rhombohedral B5 Bi2 P2 Sb1 (R3m, rhombohedral), -1.2% biaxial strain in the (11-20) plane
functional: HISS+SOC
calculated electronic band gap: 0.52 eV

alpha-WP2, +2.25% shear strain between [010] and [100]
functional: TM
mean density of states in a window of roughly ±0.2 eV centred on EF: 0.293 states/eV per atom